compound; symmetry; theory; result
Sc14HfNb; Amm2; r²SCAN; "distance between the nearest scandium and niobium atoms 3.11 Å; distance between the nearest scandium and hafnium atoms 3.14 Å; minimum Sc–Sc interatomic distance 3.14 Å"
La3Ga4Si4; C2/m; r²SCAN; "distance between the nearest gallium and silicon atoms 2.43 Å; minimum Ga–Ga interatomic distance 2.45 Å; distance between the nearest lanthanum and gallium atoms 3.21 Å; distance between the nearest lanthanum and silicon atoms 3.25 Å"
ScHfInAl; P4mm; r²SCAN; "distance between the nearest hafnium and aluminum atoms 2.94 Å; distance between the nearest scandium and aluminum atoms 2.99 Å; minimum In–In interatomic distance 3.05 Å"
Pb7Fe7F34; P-1; r²SCAN+U; "distance between the nearest iron and fluorine atoms 1.89 Å; distance between the nearest lead and fluorine atoms 2.42 Å"
Li4CdGe2S7; Cc; r²SCAN; "distance between the nearest germanium and sulfur atoms 2.17 Å; distance between the nearest lithium and sulfur atoms 2.39 Å; distance between the nearest cadmium and sulfur atoms 2.54 Å"
Sc3Cu; Immm; r²SCAN; distance between the nearest scandium and copper atoms 2.71 Å
NaLiCdF4; Imma; r²SCAN; "distance between the nearest lithium and fluorine atoms 1.94 Å; distance between the nearest cadmium and fluorine atoms 2.19 Å; distance between the nearest sodium and fluorine atoms 2.27 Å"
NaYZnCl6; P-31c; r²SCAN+rVV10; "distance between the nearest zinc and chlorine atoms 2.47 Å; distance between the nearest yttrium and chlorine atoms 2.64 Å; distance between the nearest sodium and chlorine atoms 2.80 Å"